Computed values

Crystal & Case & Method & Remark & Vertical level above valence band of bixbyite In2O3 (charge -1 to 0) [eV] & E_relax after vertical transition (-1 → 0) [eV] & Total mass-weighted displacement, 0/-1 [amu^½ Å] \\
\hline
near-interfacial O_i defect in a heterostructure of a-Al₂O₃ on bixbyite In₂O₃(001) & 0.0 Å into the amorphous Al2O3 from interface 2, bonded to 2 Al + 1 O at charge +2, bonded to 4 In at charge -2 & HSE06 & one site in one model; one charge is only metastable; its depth differs with its charge; this method missed its lab check; includes rebonding & 0.48 & 2.67 & 17.1 \\